Simulation summary

HfGe2 [No. 70] (using the TiGe2 cell parameters) was studied in r²SCAN, where its electronic DOS in a window of about ±0.2 eV centered on the Fermi energy equals 0.272 states/eV per atom, its polarization-averaged intraband plasma energy equals 6.105 eV and its ρ × λ (directional average) equals 12.62 10⁻¹⁶ Ω m².
NaBrF2 [No. 194] (uniaxial strain ε = -0.5% along [0001]) was studied in r²SCAN, where its strain energy equals 0.080 meV atom⁻¹ and its uniaxial stress (tension positive) equals -0.281 GPa.